PBEsol gives Al5Co2NiPt2 [No. 38] (+2.4% uniaxial deformation along [010]) an a-axis length of 2.833 Å, a b of 4.252 Å, a unit cell dimension c of 21.13 Å, a density of 9.156 g/cm³, a mean nearest-neighbor separation of 2.466 Å and a minimum distance from Pt to its nearest neighbors of 2.558 Å. r2SCAN+SOC predicts that Li2Y2SiS6 [Cc] has a calculated lowest direct band-gap energy E_dir of 2.788 eV. EV93 gives C6H12N2PdS4 [No. 2] (1.5 GPa) a hole eff. mass (directional harmonic avg.) of 2.765 m₀. PBEsol predicts that BeCu2GeS4 [No. 39] (remark: doubtful: it relaxed to a cell whose proportions differ from the given one's by over 8%) has a strong-absorption onset (α = 10 μm⁻¹) of 1.653 eV, a 589 nm reflectivity of 30.52 %, a n at 589 nm of 3.164, an extinction coefficient κ (λ = 589 nm) of 0.936, a n at 193 nm of 2.600 and an extinction coefficient κ (λ = 193 nm) of 1.710. vdW-DF-C09 predicts that Ir3Cu7 [Cm] has a density of states within about 0.2 eV of the Fermi energy of 0.703 states/eV per atom. WC predicts that AsGaIn2P2 [No. 71] (20 GPa) has a density of states within about 0.2 eV of the Fermi energy of 0.443 states/eV per atom. EAM (force field) gives CoPtNi2Ag4 [I4mm] a modulus of rigidity (Hill average) of 49.84 GPa, a VRH Young's modulus of 134.7 GPa, a C11 of 187.6 GPa, a C12 of 134.5 GPa, a C13 of 130.6 GPa and a C33 of 190.3 GPa. MACE-MPA-0 (machine-learned potential) gives AlGeLaPt [No. 63] (-1% uniaxial deformation along [010]) an elastic strain energy of 0.590 meV per atom and a uniaxial stress σ (positive in tension) of -0.890 GPa. PET-OMat-S (machine-learned potential) predicts that As2BIn3P2 [No. 35] has a lowest Γ-point phonon frequency excluding acoustic modes (imaginary reported as negative) of 57.48 cm⁻¹. vdW-DF-C09 predicts that CoIn2Ni2Pd [No. 65] (in the unit cell of PdNi2AgIn2) has a net magnetic moment μ of 0.44 μB/atom. LDA predicts that ordered GeS1.5Te0.5 [No. 156] has a volume per atom of 20.4 Å³/atom. HSE06 predicts that ZnSiSbP [I212121] (on the lattice of ZnSiSbAs) has a calculated lowest direct band-gap energy E_dir of 1.079 eV. GW (G₀W₀@r2SCAN) gives HfRb4S4 [No. 121] a calculated lowest direct band-gap energy E_dir of 4.485 eV. HSE06+D3 gives C2N2 (dicyanogen) [No. 61] (biaxial ε_∥ = +1%, (001) plane) an a-axis length of 6.205 Å, a b of 7.241 Å, a unit cell dimension c of 6.276 Å, a density of 1.226 g/cm³, a mean nearest-neighbor separation of 1.153 Å and a minimum distance from N to its nearest neighbors of 1.153 Å. PBEsol gives BiFeO6SrTi [No. 146] (remark: not the ground state) a lowest Γ-point phonon frequency excluding acoustic modes (imaginary reported as negative) of 99.25 cm⁻¹. PBEsol+DMFT predicts that B2La2N2PdRh [No. 115] has a largest lasting magnetic moment of any d shell in the paramagnetic regime of 0.027 μ_B, a maximum equal-time d-shell moment of 1.216 μ_B and a quasiparticle mass enhancement 1/Z of 1.016.